Simulation summary

* surface reaction AlH(ads) → Al(ads) + H(ads) on Ru(0001): r2SCAN+rVV10//rev-vdW-DF2 (remark: this method puts whole depositions too far uphill) ΔE_rxn (species adsorbed separately) -0.20 eV
* reaction cyclo[C(CH2CH3)CH2CH2CHCH]* → EtCpH* + H* on Mo(110), EtCpH: 1-ethylcyclopentadiene: optB88-vdW//rev-vdW-DF2 (remark: not checked against measurements) ΔE_rxn (species adsorbed separately) -0.55 eV